Calculated properties

[PET-OMat-S (machine-learned potential)] Sc₂Ga₄AlInO₁₂ (C2), -2% [100] uniaxial strain: E(ε) − E(0) = 2.374 meV per atom, axial stress under uniaxial loading (tensile positive) = -3.237 GPa
[r²SCAN] W3MoO12 (Pmm2), -0.5% biaxial strain in the (010) plane: E(ε) − E(0) = 0.648 meV per atom, ⟨σ_∥⟩ (tension positive) = -1.200 GPa
[MACE-MPA-0 (machine-learned potential)] In3AuAl3Ge2 (P-62m), -2.4% biaxial strain in the (10-10) plane: E(ε) − E(0) = 3.476 meV per atom, ⟨σ_∥⟩ (tension positive) = -1.098 GPa
[PET-OMAD-S+D3(BJ) (machine-learned potential)] GeI₃ (R3̄), +1.5% equibiaxial strain in (101̄0): E(ε) − E(0) = 1.330 meV per atom, ⟨σ_∥⟩ (tension positive) = 0.359 GPa
[MACE-MPA-0+D3(BJ) (machine-learned potential)] Mg₄Zn₃O₇ (R3̄m), -2% equibiaxial strain in (0001): E(ε) − E(0) = 8.748 meV per atom, ⟨σ_∥⟩ (tension positive) = -7.442 GPa
[r²SCAN] Ti₃Ru₃IrPt₂Sn₃ (Imm2), +2.25% [100] uniaxial strain, lateral dimensions fixed: E(ε) − E(0) = 7.019 meV per atom, axial stress under uniaxial loading (tensile positive) = 6.191 GPa
[EAM (force field)] FeCu₂ (P2₁/m), sheared by +4.5% between the [100] and [010] axes (remark: not the ground state): E(ε) − E(0) = 4.881 meV per atom, shear stress component = 2.935 GPa
[mBEEF] Ba2ZrS2Te2 (I4/mmm), +3% uniaxial strain along [001], other dimensions held: E(ε) − E(0) = 4.557 meV per atom, axial stress under uniaxial loading (tensile positive) = 1.512 GPa